First-principles data

Formula  Symmetry  Case  Functional  Result
SbH2Cl6  C2/c  121Sb Mössbauer spectroscopy  r2SCAN+rVV10  isomer shift against InSb (Sb) -3.35 mm/s; quadrupole coupling (Sb) -3.15 mm/s; field gradient Vzz (Sb) 7.18 ×10²¹ V/m²; field gradient's asymmetry (Sb) 0.44
TlSnBr3  R3c  -  hybrid DFT (HSE06)  calculated least direct gap 3.58 eV; calculated band gap with spin-orbit coupling 3.19 eV; calculated least direct gap with spin-orbit coupling 3.31 eV
KMnRuO6 (potassium manganese ruthenium oxide)  P312  -  r2SCAN shifted to the HSE06 gap  refractive index at 589 nm (across c) 4.25; refractive index at 589 nm (along c) 2.47
Pt2NiGe  Fmmm  -  DFT (r2SCAN)  absorption of a small sphere in water (400 to 700 nm) 11 μm²/μm³; absorption of a small sphere in water (700 to 1350 nm) 2.9 μm²/μm³
LiTl3U2S6 (lithium thallium uranium sulfide)  C2/m  -  r2SCAN+rVV10  sizes of spin moments (with spin-orbit coupling, U) 1.76 μB
Mg-Ir-Pt-Ga compound MgIrPtGa  F-43m  -  DFT (r2SCAN)  electrons per atom (filled shells, Ir 5d) 8.4; band centre from the Fermi level (filled shells, Ir 5d) -3.11 eV; electrons per atom (filled shells, Pt 5d) 9.1; band centre from the Fermi level (filled shells, Pt 5d) -4.28 eV; electrons per atom (filled shells, Ga 4s) 1.2; band centre from the Fermi level (filled shells, Ga 4s) -8.26 eV
LaRuZn  P21/c  -  DFT (r2SCAN)  unscreened plasma energy of free electrons 2.17 eV; least unscreened plasma energy over polarisations 1.94 eV; lowest plasmon 12.65 eV; sunlight absorbed by an opaque piece 42 %; daylight through a 10 nm film 19 %; width of hyperbolic range 0.00 eV
Nb-Ni-Ru-Zn compound NbNiRuZn  I-4m2  -  DFT (r2SCAN)  interband ε2 (3 eV) 20; interband ε2 (5 eV) 9.4
NbNi15Ge4 (niobium nickel germanide)  P4/mmm  -  DFT (r2SCAN)  colour CIELAB (L*) 84; colour CIELAB (a*) 1; colour CIELAB (b*) 6; colour CIELAB (C*) 6
Y-In-Sn compound YInSn  Cmcm  -  DFT (r2SCAN)  width of hyperbolic range 0.00 eV; mean interband ε2 from 800 to 2500 nm 39
MgSeO4  Cmce  -  DFT (r2SCAN)  mean Bader charge (Mg) 1.80 e; mean Bader charge (Se) 3.03 e; mean Bader charge (O) -1.21 e
La-Ni-Pd compound LaNi4Pd  Cmmm  -  DFT (r2SCAN)  net magnetic moment 0.28 μB per atom